Simulation summary

* diamond cubic Si, pair made of a substitutional Bi atom and a substitutional Pt atom (Bi$_{\mathrm{Si}}$–Pt$_{\mathrm{Si}}$), charge 0, spin 1/2, about Cs symmetry: DD-PBE0 on HSE06 geometries (remark: the ground state is unsure) integrated spin density summed over all Bi sites 0.13 electrons, integrated spin density summed over all Pt sites 0.23 electrons, integrated spin density summed over all Si sites 0.65 electrons